Calculated properties

| formula | symmetry | method | calculated Eg [eV] |
|---|---|---|---|
| CsHgNbCl6 | P312 | HSE06 hybrid DFT | 1.6 |
| Ba2BePuS5 | Cmc21 | HSE06 hybrid DFT | 1.6 |
| Ca2Pt3Si | R-3m, no. 166 | HSE06 hybrid DFT | 0.0 |
| Al2TeO6 | P42/mnm | GW (G₀W₀@r²SCAN) | 5.3 |